crystal  symmetry  theory  modulus of rigidity (G) [GPa]  Young's modulus (Y) [GPa]
Y3O4  Cmcm  r²SCAN  78  202
W9Ta2As  P4/nmm  PBEsol  142  362
Sc5AsS6  P-1  r²SCAN  45  110
CaZrSb2  Fd-3m  r²SCAN  35  87